Computed values

r2SCAN gives the H-B pair (H<sub>i</sub>–B<sub>Mg</sub>) in MgO in Fm-3m (in the q = 0 charge state) (remark: such values missed their lab check, which had only other elements) a Mg 2p ΔBE (initial state, defective minus perfect crystal, 5-atom average at 2.9 Å from the defect center) of 0.10 eV, a Mg 2p ΔBE (initial state, defective minus perfect crystal, 3-atom average at 3.0 Å from the defect center) of -0.23 eV and a Mg 2p ΔBE (initial state, defective minus perfect crystal, 2-atom average at 4.4 Å from the defect center) of -0.53 eV.
PBEsol on rescaled r2SCAN geometries predicts that a freestanding 2.32 nm (110) film of RuAl in Pm-3m (11 monolayers) (remark: functionals differ widely on its moments) has an electronic density of states at the Fermi energy, N(E<sub>F</sub>) of 0.806 states/(eV atom).
ωB97M(2)//ωB97M-V gives the gas-phase reaction SiH2Br2 → SiHBr + HBr (remark: not checked against measurements) a single-step barrier height in enthalpy at 298 K of 277.3 kJ/mol.
r2SCAN+rVV10//rev-vdW-DF2 gives an adlayer of Cp on Si-terminated NiSi<sub>2</sub>(111) (A = 1.15 nm²) (remark: not checked against measurements; a forced packing, past saturation) an E<sub>form</sub> per adsorbate (mean, 6.1 nm⁻², reference states CH<sub>4</sub>(g), H<sub>2</sub>(g)) of 6.96 eV.
DD-PBE0 on r2SCAN geometries gives an extra Sr atom in amorphous Si3N4 (Fermi level at mid-gap) (remark: not checked against measurements; a learned potential made the glass; no lower charge was tried; the guest binds to a flaw of the glass in some cells) a most stable charge state of 0.00 e.
r2SCAN ΔSCF on r2SCAN+rVV10 geometries gives a surface Ga atom (bonded to 2 O and 3 F; 1.2 Å below the surface's top heavy atom; one of 4 alike) of fluorinated β-Ga2O3(010), with 2.9 terminal F and 8.7 bridging F per nm² (remark: its lab check passed, but had no case like this; the surface is metastable, as it has a lower form; its calibration, in a metal, may not carry over) a Ga 2p3/2 CEBE (vs. vacuum, calibrated to one measured line) of 1125.61 eV.
rev-vdW-DF2 gives the reaction Mo((CH3)3CN)2(N(CH3)2)2(NH)* → Mo((CH3)3CN)2(N(CH3)2)(NH)* + N(CH3)2* on Mo/N-terminated β-Mo2N(001) (remark: this method puts whole depositions too far uphill; the program warned about an electronic state) an energy change of the surface reaction, each species adsorbed on its own of -1.59 eV.
DD-PBE0 on HSE06 geometries predicts that a silicon–nitrogen divacancy (VSi–VN) in beta-Si<sub>3</sub>N<sub>4</sub> (charge +1, spin 1, on the N site with 3 Si at a mean 1.73 Å, about C1 symmetry, nucleus: N with 3 Si at 1.73 to 1.75 Å, 2.61 Å from the atom with the most spin) has an isotropic ¹⁴N hfcc of 5.30 MHz, a ¹⁴N anisotropic hyperfine constant b (A∥ = a + 2b) of 2.53 MHz, a C<sub>Q</sub>(¹⁴N) of -1.95 MHz and a spin density integrated over the atom's Voronoi cell of 0.088 electrons.
transition-state theory on rev-vdW-DF2//r2SCAN+rVV10 predicts that MoO2Cl2 adsorbed on a full inhibitor layer of thiophene (bound by thiophene → C4H3S* + ½ H2; 3.9 per nm²), less one molecule per cell, on clean (100)-oriented TiN surface (supercell area of 1.78 nm²) (remark: not checked against measurements; its electronic state is in doubt; with estimated vibrations) has an Arrhenius desorption activation energy of the intact molecule at 400 °C of 3.62 eV, a log10 of the rate coefficient for molecular desorption in s⁻¹ at 250 °C of -15.7, a log10 of the rate coefficient for molecular desorption in s⁻¹ at 400 °C of -8.0 and a log10 of the rate coefficient for molecular desorption in s⁻¹ at 550 °C of -3.0.
rev-vdW-DF2 gives the reaction CHCHCHC(CH)CHC* + O* → CCHCHC(CH)CHC* + OH* on Ru(0001) a stretched C-H bond length in the TS geometry (bond breaking) of 1.56 angstrom, a transition-state H–O distance for the bond being formed of 1.33 angstrom, a modulus of the imaginary harmonic frequency of the transition structure on a rigid slab of 1561 cm-1, a net Bader charge of the adsorbate at the transition state of -2.10 e and a ZPE difference between transition state and initial state of -0.12 eV.
HSE06 on r2SCAN geometries predicts that an O atom (neighbours Zn at 1.92 Å (which has 3 O), Zn at 1.94 Å (4 O), Zn at 1.97 Å (4 O), Zn at 2.04 Å (5 O); 2.49 Å from the defect) at interstitial H (charge 0; as H on metal; nearest metals Zn at 1.8 Å, Zn at 1.8 Å, Zn at 2.6 Å, Zn at 2.7 Å and Zn at 3.1 Å) in amorphous gallium zinc oxide with an atomic Ga:Zn ratio of 1:5 (remark: a learned potential made the glass; the structure isn't a minimum in HSE06; this form is never the stable one in HSE06) has a ¹⁷O isotropic hfcc of -10.3 MHz, a smallest-magnitude principal value of the ¹⁷O hyperfine tensor of 19.1 MHz, an intermediate-magnitude principal value of the ¹⁷O hyperfine tensor of 19.6 MHz and a ¹⁷O hyperfine coupling A<sub>zz</sub> (largest-magnitude principal value) of -69.5 MHz.
HSE06 (partly with r2SCAN force constants) + T-matrix and Boltzmann transport gives In on Si's site in zinc-blende GeSi in F-43m (ordered model, charge -1, no free-carrier scattering, 1e20 defects/cm³) (remark: the same calculation in r2SCAN missed its lab check on dopants that give free carriers; the real, disordered material conducts heat much less well) a mean rate of pure mass-difference scattering of phonons by defects at 0.5 THz of 0.014 ns⁻¹, a mean rate of pure mass-difference scattering of phonons by defects at 1 THz of 0.27 ns⁻¹, a mean rate of pure mass-difference scattering of phonons by defects at 1.5 THz of 2.0 ns⁻¹, a mean rate of pure mass-difference scattering of phonons by defects at 2 THz of 15 ns⁻¹, a mean rate of pure mass-difference scattering of phonons by defects at 3 THz of 51 ns⁻¹ and a mean rate of pure mass-difference scattering of phonons by defects at 4 THz of 24 ns⁻¹.
r2SCAN+rVV10 predicts that BF3 adsorbed on Si(111), with one H on each top Si atom (coverage 0.87 per nm², intact) has an adsorbate charge state from Bader charge analysis (net charge, electron gain negative) of -0.04 e and an adsorbate-induced shift of the vacuum level of 0.06 eV.
r2SCAN predicts that a Ga atom (neighbours O at 1.81, 1.83 and 1.85 Å; nearest metal Zn at 2.80 Å; 1.88 Å from the defect) with the most spin in its sphere at an O vacancy (charge +1; the missing O was bonded to 1 Ga and 2 Zn; nearest metals Zn at 1.8 Å, Ga at 1.9 Å, Zn at 2.3 Å, Zn at 3.5 Å and Zn at 3.6 Å) in amorphous 1:1:4 indium-gallium-zinc oxide (remark: a learned potential made the glass; this form is never the stable one in HSE06) has a s-orbital spin population in the atom's PAW sphere of 0.051 electrons, a p-orbital spin population in the atom's PAW sphere of 0.082 electrons and a d contribution to the atomic spin moment inside the PAW sphere of 0.011 electrons.
r2SCAN+rVV10 gives one triplet O2 molecule in amorphous Si4O5N2 (at one cell's lowest site, centred 2.97 Å from the nearest atom of the undisturbed glass, closest contact O to O 2.94 Å, at rest) (remark: a learned potential made the glass; the search can miss sites where the gas takes an electron or reacts) a harmonic vibrational frequency of the guest's highest mode with the glass atoms frozen of 1630 cm-1, a 2nd largest harmonic wavenumber of the guest species with the host immobilized of 130 cm-1, a 3rd highest harmonic frequency of the guest (host atoms fixed) of 90 cm-1, a rigid-host harmonic frequency ω of guest mode 4 (in descending order of frequency) of 70 cm-1 and a rigid-host harmonic frequency ω of guest mode 5 (in descending order of frequency) of 50 cm-1.
r2SCAN gives a Zn atom (neighbours O at 1.87, 1.93 and 2.01 Å; nearest metal Zn at 3.00 Å; 2.25 Å from the defect) at an O vacancy (charge +1; the missing O was bonded to 1 In, 1 Ga and 2 Zn; nearest metals Ga at 2.0 Å, Zn at 2.1 Å, Zn at 2.3 Å, In at 2.6 Å and Ga at 3.3 Å) in amorphous 3:1:2 indium-gallium-zinc oxide (remark: a learned potential made the glass; this form is never the stable one in HSE06) a s-orbital spin population in the atom's PAW sphere of 0.006 electrons, a p-orbital spin population in the atom's PAW sphere of 0.017 electrons and a d contribution to the atomic spin moment inside the PAW sphere of 0.012 electrons.
TASK on r2SCAN geometries gives 3C-SiC:B (F-43m, 1.56% of C sites, [B] = 7.6×10²⁰ cm⁻³) (regularly spaced neutral dopants, constrained to the pristine r2SCAN cell, no SO coupling) (remark: not checked against measurements; its carriers are neither clearly free nor bound; the valence band edge is ill-defined) a theoretical average majority-spin in-gap impurity band energy relative to the VBM of 0.10 eV, a theoretical lowest energy of the dopant-induced majority-spin band in the gap, referenced to the top of the valence band of 0.03 eV, a theoretical upper edge of the majority-spin impurity band in the gap, measured from the valence band maximum of 0.19 eV, an occupied fraction of the impurity-derived majority-spin gap states of 98 %, a dopant (B) contribution to the spin-majority defect band in the gap of 13 % and a contribution from the neighbours of B to the impurity band in the band gap (majority spin) of 12 %.
r2SCAN predicts that cleavage through a sheet of Cu on Al sites in the (111) plane of Al in Fm-3m (3.63 Cu per nm² or 1 per 4 primitive cells of the plane, neutral cell, cut between atomic planes 2.30 Å apart) has an unrelaxed E<sub>sep</sub> (opening δ = 2.2 Å) of 1.782 J m-2 and an unrelaxed cleavage energy at full separation of 1.982 J m-2.
r2SCAN-D4/SMD//B3LYP-D4 gives the aqueous-phase scission of the Si-O linkage by HF in the Si(CH<sub>3</sub>)(OH)<sub>2</sub>-OSiH<sub>3</sub> cluster representing a low-κ SiCOH dielectric (associative attack at 1 molar etchant, with 3 more water molecules included explicitly) (remark: this method missed its lab check; in ωB97M-V/SMD it lies below a neighboring minimum, so is no barrier from that side) a free energy of the hydrogen-transfer transition state TS2 with respect to the isolated reactants at 25 °C of 51.7 kJ/mol and a Gibbs free energy change from the isolated reactants to transition state 3 (silicon–oxygen bond scission) at 25 °C of 45.4 kJ/mol.
HSE06-D3(BJ)//r2SCAN+rVV10 predicts that the reaction Sn(hfac)* + 3 F* → Sn vacancy + SnF3(hfac)(g) at a top Sn atom (originally bonded to 6 F) on SnF4(001) (1.65 nm² cell) (remark: not checked against measurements) has an E<sub>des</sub> of the etch product of 3.72 eV.
HSE06 gives Ni<sub>3</sub>In<sub>2</sub>S<sub>2</sub> in R-3m (geometry optimized at the r²SCAN level) a Sharvin conductance per unit area through the (0001) plane of 0.250 ×10¹⁵ S/m², a Sharvin conductance per unit area through the (10-10) plane of 0.374 ×10¹⁵ S/m², a Sharvin conductance per unit area through the (11-20) plane of 0.389 ×10¹⁵ S/m² and a Sharvin conductance per unit area through the (10-11) plane of 0.370 ×10¹⁵ S/m².
LDA gives wurtzite GaN with Sc on 33.3% of the cation sites ((0001) film at 0% biaxial strain, one quasi-random Ga32Sc16N48 cell) (remark: not checked against measurements) an a-axis lattice constant of 3.270 angstrom and a cell length c of 5.141 angstrom.
BEEF-vdW on rescaled rev-vdW-DF2 geometries predicts that substitutional Ta on one Al site 4.0 Å below the Al-terminated Al<sub>3</sub>Ta(110) surface (remark: the same calculation in rev-vdW-DF2 missed its lab check on pure metals) has an E<sub>sub</sub> (Ta replacing Al, solid Ta and Al as references) of 0.93 eV.
HSE06 ΔSCF on r2SCAN geometries predicts that an In atom (neighbours O at 2.09, 2.09, 2.16, 2.18 and 2.28 Å; nearest metal In at 3.36 Å; 2.5 Å from the defect) at an O vacancy (charge +2; the missing O was bonded to 3 In; nearest metals In at 2.3 Å, In at 2.3 Å, In at 2.5 Å, In at 3.1 Å and In at 3.2 Å) in amorphous 10:1:1 indium-gallium-zinc oxide (remark: not checked against measurements; a learned potential made the glass; without the cell's charged background, about 0.2 eV higher per unit of positive charge) has a XPS chemical shift ΔE<sub>b</sub> of the In 3d level relative to its mean in the defect-free film of 0.47 eV.
HSE06 on r2SCAN geometries predicts that P on C's site at the antiphase boundary on (110) in SiC in F-43m (after sliding sideways from the ideal structure, charge +1) (remark: not checked against measurements; the reference site may not be converged) has an E<sub>seg</sub> at the site nearest the fault plane, negative for binding of -1.397 eV.
optB88-vdW//rev-vdW-DF2 predicts that Co<sub>2</sub>Al<sub>5</sub> in P6<sub>3</sub>/mmc has a formation enthalpy at 298 K including harmonic vibrational contributions of -0.470 eV atom⁻¹.
PBEsol gives tetragonal (P42/nmc) ZrO2 with Er on 18.8% of the cation sites and compensating vacancies on 4.69% of the O sites (stress-free, one quasi-random Zr26Er6O61 cell) (remark: the same calculation in r2SCAN+rVV10 missed its lab check; the tetragonal cell is distorted, and is tetragonal only on average; nearer to cubic than to tetragonal) a mean static relative permittivity at constant strain of 35.1, a smallest eigenvalue of the static ε<sub>r</sub> tensor at zero strain change of 32.7, a second-largest principal static permittivity at constant strain of 35.3 and a largest eigenvalue of the static dielectric tensor at fixed strain of 37.3.
r2SCAN+rVV10 gives the reaction benzotriazole → C6H4N3* + H* (by N-H scission) on amorphous HfO2 with 6.7 OH per nm² (1.19 nm² cell) (remark: one patch of a glass that a learned potential made) a partial charge of the reacting Hf atom at the transition state from Bader analysis of 2.73 e, a partial charge of the reacting O atom at the transition state from Bader analysis of -1.25 e and a partial charge of the reacting H atom at the transition state from Bader analysis of 0.60 e.
r2SCAN gives Mn at the Ru/TiN coincidence phase boundary, (0001) plane of Ru against the N-terminated (111) plane of TiN (1.01 nm² of interface per solute atom, surface cell ratio 16:13, relative rotation 13.9°, residual TiN strain 0.3% / 0.3%) (remark: not checked against measurements; an idealized interface, with no sites tried inside the TiN) a free-surface segregation energy of a solute from a substitutional site in bulk Ru to the Ru fracture surface (negative if bound) of -0.65 eV.
r2SCAN with a full core hole predicts that an O atom (neighbours Zn at 1.96 Å (which has 5 O), Zn at 2.05 Å (4 O), In at 2.16 Å (6 O), In at 2.24 Å (5 O)) in amorphous 5:1:6 indium-gallium-zinc oxide (undefected host, quenched structure no. 1, broadening width 1 eV, energies corrected to reproduce the experimental peak in ZnO) (remark: such values missed their lab check; a learned potential made the glass) has an onset energy of the oxygen K-edge NEXAFS spectrum at the 0.25 Mb level of 531.47 eV, an absorption-weighted mean photon energy ⟨E⟩ at the O K edge from 528 to 548 eV of 538.53 eV, an E<sub>peak</sub> (O K-edge XAS, peak 1 of 3) of 534.0 eV, an O K-edge absorption peak energy (2nd of 3 peaks) of 538.4 eV and an O K-edge XAS peak energy E<sub>peak</sub> (3rd of 3) of 545.9 eV.
r2SCAN predicts that an O atom (bonded to 2 In, 1 Ga and 1 Zn; 3.61 Å from the defect) at interstitial H (charge -1; as H on metal; nearest metals Ga at 1.7 Å, Zn at 1.8 Å, Ga at 3.1 Å, In at 3.4 Å and In at 3.5 Å) in amorphous InGaZnO<sub>4</sub> with a low mass density of 4.75 g cm⁻³ (remark: not checked against measurements; a learned potential made the glass; usually not the lowest form at this charge; without the cell's charged background, about 0.2 eV higher per unit of positive charge; with the core hole its sign may differ) has an initial-state contribution to the O 1s binding energy shift from the average over O atoms in the defect-free film of -0.10 eV and an O 1s binding energy shift without final-state effects, relative to the same atom in the absence of the defect of -0.37 eV.
harmonic transition-state theory on optB88-vdW//rev-vdW-DF2 predicts that MoOI* → MoO* + I* on the Si-terminated (10-11) surface of hexagonal MoSi<sub>2</sub> (remark: the same calculation in rev-vdW-DF2 missed its lab check on barriers) has a log10 of the forward rate constant in s⁻¹ at 200 °C of 3.2, a log10 of the forward rate constant in s⁻¹ at 300 °C of 4.8 and a log10 of the forward rate constant in s⁻¹ at 400 °C of 5.9.